Simulation summary

Crystal & Symmetry & System & Functional & Remark & Result \\
\hline
amorphous InGaZnO$_4$ with a low mass density of 5.53 g cm⁻³ & - & O atom (bonded to 1 In, 1 Ga and 1 Zn; to 1 In, 1 Ga and 2 Zn without the defect; 3.48 Å from the defect) at interstitial H (charge +1; as a hydroxyl; nearest metals Ga at 2.5 Å, In at 2.7 Å, In at 2.7 Å, In at 2.8 Å and Zn at 3.1 Å) & r2SCAN & not checked against measurements; a learned potential made the glass; without the cell's charged background, about 0.2 eV higher per unit of positive charge; with the core hole its sign may differ & initial-state O 1s core-level binding energy shift relative to the O average in the defect-free film -0.34 eV; defect-induced initial-state shift in the O 1s binding energy of the same atom -0.27 eV \\
clean Ru(0001) surface & - & reaction Hf(MeCp)2Me(OMe) → Hf(MeCp)2(OMe)* + Me* (Hf(MeCp)2Me(OMe) = methoxo(methyl)bis(methylcyclopentadienyl)hafnium) at a full inhibitor layer of trimethoxy(propyl)silane (bound by Si(nPr)(OMe)3 → SiC6H15O3* + ½ H2; 1.9 per nm²), A = 1.57 nm², P = 10 Pa & transition-state theory on optB88-vdW//r²SCAN+rVV10 & not checked against measurements; a product has no bond to the surface, and might desorb; an unconfirmed saddle; the product can fall back, so it assumes a further step that takes 1 s; with estimated vibrations & log10 of the site-normalised net rate (s⁻¹) at 150 °C, parallel reactions not considered -19.6; log10 of the site-normalised net rate (s⁻¹) at 250 °C, parallel reactions not considered -19.0; log10 of the site-normalised net rate (s⁻¹) at 350 °C, parallel reactions not considered -18.8 \\
amorphous Ga$_2$O$_3$ (a-Ga$_2$O$_3$) & - & O atom (bonded to 3 Ga; 2.80 Å from the defect) at interstitial H (charge +1; as a hydroxyl; nearest metals Ga at 2.3 Å, Ga at 2.6 Å, Ga at 2.7 Å, Ga at 2.8 Å and Ga at 2.9 Å) & r2SCAN & not checked against measurements; a learned potential made the glass; includes a lasting rearrangement of the glass; without the cell's charged background, about 0.2 eV higher per unit of positive charge; with the core hole its sign may differ & initial-state O 1s core-level binding energy shift relative to the O average in the defect-free film 0.01 eV; defect-induced initial-state shift in the O 1s binding energy of the same atom 0.04 eV \\
a-SiO$_2$ with a surface OH coverage of 4.1 per nm² & - & WCl5 adsorbed on a full inhibitor layer of bis(dimethylamino)dimethylsilane (bound by SiMe2(NMe2)2 + H* → SiC4H12N* + C2H7N; 2.1 per nm²), 1.45 nm² periodic slab model & transition-state theory on optB88-vdW//r²SCAN+rVV10 & not checked against measurements; one patch of a glass that a learned potential made; the slab has a lower form; with estimated vibrations & Arrhenius activation energy of molecular desorption at 400 °C 1.01 eV; log10 of the rate coefficient for molecular desorption in s⁻¹ at 250 °C 7.3; log10 of the rate coefficient for molecular desorption in s⁻¹ at 400 °C 9.5; log10 of the rate coefficient for molecular desorption in s⁻¹ at 550 °C 10.9 \\
B-tantalum pentoxide & - & Ag-on-Ta substitution & HSE06 & - & distance between Ag and its nearest neighbor O in the -3 charge state 2.04 Å; Ag off-site displacement, q = -3 0.08 Å; distance between Ag and its nearest neighbor O in the -4 charge state 2.20 Å; Ag off-site displacement, q = -4 0.10 Å \\
tetragonal (P42/nmc) HfO2 with Al on 6.25% of the cation sites and compensating vacancies on 1.56% of the O sites, with the dopants filling adjacent cation planes in turn, normal to the polar phase's b axis & - & stress-free, Hf30Al2O63 cell & r²SCAN+rVV10 & not checked against measurements; the cell is held, and may deform if free & ε$_∞$ (mean) 4.64 \\
aqueous cleavage of the P-O bond of PO(OH)2-OPO(OH)2 (a cluster model of phosphosilicate glass) by water (helped by H3PO4) & - & 3 more waters included explicitly, 1 mol dm⁻³ etchant, proceeds directly with no adduct & ωB97M-V/C-PCM//B3LYP-D4 & this method missed its lab check & Gibbs energy of activation at 25 °C taken as the largest increase from the reactants or any preceding minimum 121.9 kJ mol⁻¹; log₁₀(k$_{TST}$/s⁻¹) per bond (25 °C, [etchant] = 1 M) -8.6 \\
clean Mo(110) surface & - & reaction C5H7O2* + H2 → Hacac + H* at a full inhibitor layer of acetylacetone (enol) (bound by Hacac → C5H7O2* + ½ H2; 3.3 per nm²), A = 1.54 nm², P = 10 Pa & transition-state theory on optB88-vdW//r²SCAN+rVV10 & r2SCAN+rVV10 missed its lab check on layers' densities and losses; the loss may only thin the layer & log10 of the site-normalised net rate (s⁻¹) at 150 °C, parallel reactions not considered -7.2; log10 of the site-normalised net rate (s⁻¹) at 250 °C, parallel reactions not considered -5.4; log10 of the site-normalised net rate (s⁻¹) at 350 °C, parallel reactions not considered -4.1; log10 of the site-normalised net rate (s⁻¹) at 450 °C, parallel reactions not considered -3.2 \\
cubic Al3 Lu1 & Pm-3m & N interstitial & LAK + defect scattering theory & not checked against measurements & Δρ$_0$/c in the dilute limit 15.9 μΩ cm per at.% \\
transfer of one chlorine atom from adsorbed MoOCl$_2$ to the Mo/N-terminated β-Mo$_2$N(001) surface to leave adsorbed MoOCl & - & - & optB88-vdW//rev-vdW-DF2 & the same calculation in rev-vdW-DF2 missed its lab check & reaction barrier measured from the adsorbed reactant 0.01 eV \\
polar Pca2₁ phase of ZrO$_2$ with 6.25 cat.% Y and compensating vacancies on 1.56% of O sites & - & (111) thin film, in-plane biaxial strain 0%, one Zr$_{30}$Y$_2$O$_{63}$ quasirandom supercell, homogeneous ferroelectric switching along the polar/spacer layer-exchange path & PBEsol & not checked against measurements & polarization reversal barrier 32.4 meV per formula unit; energy difference between the reversed and initial states at fixed dopant positions 16.2 meV per formula unit; half the switched polarization along c 48.3 μC/cm² \\
single Ta adatom on monolayer WS$_2$ & - & unreacted with the surface & HSE06+D3(BJ)//r²SCAN+rVV10 & the same calculation in r2SCAN+rVV10 missed its lab check & energy released on adsorbing a free atom from vacuum (positive if exothermic) 2.29 eV \\
ytterbium-doped wurtzite AlN (25% of cation sites) & - & stress-free, Al$_{36}$Yb$_{12}$N$_{48}$ SQS supercell, one configuration & r2SCAN & the same calculation in HSE06 missed its lab check; 4f levels left out & theoretical band gap E$_g$ (counting any defect levels) 3.72 eV \\
bare TiN(100) & - & reaction Mo(cht)(CO)3 → C10H7MoO3* + H* (by C-H scission, on the surface's metal atoms; Mo(cht)(CO)3 = tricarbonyl(cycloheptatriene)molybdenum) at a full inhibitor layer of butylphosphonic acid (bound by BuPO3H2 → PC4H10O3* + ½ H2; 5.6 per nm²), 1.78 nm² cell, gas at 10 Pa & transition-state theory on r²SCAN+rVV10 & not checked against measurements; a surface atom is drawn up, over an unknown barrier; from a constrained structure, not a true saddle; its electronic state is in doubt; the final products' energy is unknown; with estimated vibrations & log10 of the site-normalised net rate (s⁻¹) at 150 °C, parallel reactions not considered -113.9; log10 of the site-normalised net rate (s⁻¹) at 250 °C, parallel reactions not considered -92.8; log10 of the site-normalised net rate (s⁻¹) at 350 °C, parallel reactions not considered -78.4 \\
gas-phase reaction Ru(CO)4(NMe3) → Ru(CO)4 + NMe3 & - & - & a collision-limit estimate on ωB97M-V//PBE0-D3(BJ) & not checked against measurements & log10 of an upper bound on the high-pressure rate constant in s⁻¹ at 200 °C 8.3; log10 of an upper bound on the high-pressure rate constant in s⁻¹ at 300 °C 10.3; log10 of an upper bound on the high-pressure rate constant in s⁻¹ at 400 °C 11.7 \\
H-containing amorphous SiBCN (8 at.% H, simulated as Si$_{28}$B$_{24}$N$_{54}$C$_8$H$_{10}$) & - & one Ar atom, at the bottleneck of one simulation cell, in a ring of 3 Si, 4 B, 1 C and 6 N atoms, centered 1.37 Å from the nearest atom of the unperturbed glass, shortest contact Ar–H 2.17 Å & rev-vdW-DF2 on r²SCAN+rVV10 geometries & not checked against measurements; the glass is a bond-switching model & permeation barrier (highest point on the lowest-barrier path through the glass, relative to the free gas) 2.51 eV; overall diffusion barrier along the optimal minimum-energy path (MEP) through the glass, referenced to the lowest-energy site 2.85 eV \\
4H-SiC & P63mc & interstitial B, 4H polytype, charge +2, spin 1/2, about C3v symmetry, nucleus: C with 1 B at 1.67 Å and 4 Si at 1.94 to 2.02 Å, 1.67 Å from the atom with the most spin, mean of 3 alike & HSE06 & - & isotropic HFCC for ¹³C 2.60 MHz; axial component b of the carbon-13 hyperfine tensor (A∥ = a + 2b) 4.52 MHz; Voronoi spin population of the atom 0.046 electrons; p contribution to the site's PAW-sphere spin magnetisation 0.014 electrons \\
Cu_Si in TaSi$_2$(10-12) (Si termination, depth 0.4 Å) & - & - & RPBE on rescaled rev-vdW-DF2 geometries & the same calculation in rev-vdW-DF2 missed its lab check on pure metals & substitution energy of Cu for Si relative to bulk Cu and bulk Si 1.10 eV; ΔE$_{seg}$ (this site minus the equivalent site at 4.2 Å depth) -0.15 eV \\
monoclinic Hf$_{0.5}$Zr$_{0.5}$O$_2$, space group P21/c, with Ce substituted on 3.12% of the cation sublattice & - & stress-free, Zr$_{16}$Hf$_{15}$CeO$_{64}$ SQS supercell, one configuration & r2SCAN & not checked against measurements & ε$_∞$ (mean) 4.77 \\
tetragonal Ba1 P2 Ru2 & I4/mmm & structure optimized with r2SCAN & r²SCAN+SOC + Boltzmann transport with a constant mean free path & the same calculation in r2SCAN missed its lab check & effective carrier density derived from the magnitude of the averaged Hall coefficient at 295 K 2.88 ×10²² cm⁻³; Hall mobility per nm of mean free path at 295 K 0.925 cm²/Vs \\
Si–N bond cleavage in the silicon nitride cluster model SiF$_3$-N(SiH$_3$)$_2$ by HF with HCl in aqueous solution & - & explicit solvation by 3 extra waters, 1 molar etchant in preassociated form, associative channel & LC-ωPBE-D3(BJ)/SMD//B3LYP-D4 & this method missed its lab check; the change with temperature is unreliable; ωB97M-V's Si-N barriers are far below those from measured etch rates & per-bond log10 TST rate (rate in s⁻¹) for 1 M preassociated etchant at T = 80 °C 4.5 \\
gas-phase dissociative ionization e⁻ + ZnMe(SH) → Zn(SH)⁺ + CH3 + 2 e⁻ & - & - & CCSD(T)//ωB97X-D3(BJ) & not checked against measurements & reaction threshold energy from thermochemistry at 0 K 11.34 eV \\
baddeleyite-type hafnium oxide & - & Ni-on-Hf substitution, charge +2, spin 1, about C1 symmetry, nucleus: O with 3 Hf at 2.02 to 2.18 Å, 2.76 Å from the atom with the most spin & HSE06 & a lower, rearranged state exists; the sign means little, as η is near 1 & ¹⁷O quadrupolar coupling constant C$_Q$ 1.29 MHz; η$_Q$ 0.93 \\
single Cl-for-O substitution in an amorphous oxide with cation composition In:Ga:Zn = 2:1:1 & - & Fermi level at the CB minimum, reservoirs ½Cl$_2$ and ½O$_2$ & HISS & a learned potential made the glass; not checked against measurements & root-mean-square deviation of the formation energy from its site average, charge +1 0.54 eV \\
aqueous-phase scission of the silicon–oxygen bond in Si(OH)$_3$-OSi(OH)$_3$ (a molecular model for SiO$_2$) by the HF$_2$⁻ ion & - & 1 further explicit water, etchant at 1 mol/L, associative path & B3LYP-D4/C-PCM & this method missed its lab check; with so few waters the separated reactants lie too high, so the etchant seems too reactive & ΔG(lower → upper point) at T = 25 °C using the barrier-determining pair from ωB97M-V 59.8 kJ mol⁻¹ \\
gas-phase reaction Ni(nacnac)2 → Ni(nacnac) + nacnac & - & nacnac: N,N'-dimethyl-2,4-pentanediiminato & PBE0-D3(BJ) & not checked against measurements & BDE at 298 K 355.5 kJ mol⁻¹; reaction entropy ΔS$_r$ (298 K, 1 bar) 209 J/(mol K) \\
dissociation of gas-phase ZrCl$_3$I⁺ into ZrCl$_2$I⁺ and Cl & - & - & ωB97M-V//ωB97X-D3(BJ) & not checked against measurements & fragmentation energy at 0 K 2.82 eV \\
Br-adsorbed Cu(110) (θ = 8.4 Br/nm², initially adsorbate-free surface) & - & reaction HBr(g) → Br(surface) + 1/2 H2(g), in-plane supercell area: 0.72 nm2 & RPBE//r²SCAN+rVV10 & r2SCAN+rVV10 missed its lab check & coverage-averaged reaction energy, 0 → this coverage -0.71 eV \\
(0001) face of beta-Si$_3$N$_4$ bearing 6.0 NH$_2$ and 6.0 NH species per square nanometre & - & Cl atom (in Cl4H5HfN3Ta; bonded to Ta; Cl-Ta 2.42 Å; one of 3 alike) of the adsorbed product of the step Hf-N-H* + TaCl5 → Hf-N-TaCl4* + HCl (earlier: HfCl4 binds at N-H and loses Cl as HCl, then NH3 replaces the grafted group's Cl with NH2, releasing HCl (three times)), adsorption density 0.67 nm⁻² & r²SCAN ΔSCF on r²SCAN+rVV10 geometries & not checked against measurements; the product may have lower forms & ΔBE(Cl 2p3/2) relative to the site-averaged value for Cl bonded to Ta in gas-phase TaCl$_5$ -4.00 eV; initial-state part of the Cl 2p3/2 shift (relative to Cl bonded to Ta in gaseous TaCl5, the mean over its unlike such atoms) -3.15 eV; final-state (screening) part of the Cl 2p3/2 shift (relative to Cl bonded to Ta in gaseous TaCl5, the mean over its unlike such atoms) -0.85 eV \\
the gas-phase dissociative electron attachment e⁻ + MoCp2(OMe)2 → MoCp(OMe)2 + Cp⁻ & - & - & ωB97M-V//ωB97X-D3(BJ) & not checked against measurements & reaction threshold energy from thermochemistry at 0 K 0.44 eV \\
dissociation of adsorbed Ta(CH$_3$O)$_4$ into adsorbed Ta(CH$_3$O)$_3$ and CH$_3$O on the Al-terminated Al$_3$Ta(110) surface & - & - & RPBE//rev-vdW-DF2 & this method puts whole depositions too far uphill & reaction energy for separately adsorbed reactants and products 0.22 eV \\
hydrolytic Si–O scission by H$_3$O⁺(aq) in Si(OH)$_3$-OPO(OH)$_2$ (PSG cluster model) & - & 3 additional explicit water molecules, 1 M etchant, associative mechanism & PBE0-D3(BJ)/SMD//B3LYP-D4 & this method missed its lab check; in ωB97M-V/SMD it lies below a neighboring minimum, so is no barrier from that side; probably too high, as the hydronium must stay beside the bond & first transition-state free energy referenced to the reactants at infinite separation (silicon–oxygen bond formation, 25 °C) 37.0 kJ mol⁻¹; TS2 free energy referenced to the free reactants (H-transfer step, T = 25 °C) 43.5 kJ mol⁻¹; G(TS3, Si-O breaking) − ΣG(isolated reactants) at 25 °C 51.2 kJ mol⁻¹ \\